Calculated properties

We ran r2SCAN on ZrRuSi [P21/m] and found that its computed VBM–CBM gap is 0.00 eV. Experimentally, ZrRuSi (Fe2P type, P-62m) has a band gap of 0 eV (a metal, no gap).